* cubic strontium diiodide (space group Fm-3m, cubic), (001)-plane biaxial strain: +3%: GLLB-SC (remark: doubtful) electron effective mass 0.53 m₀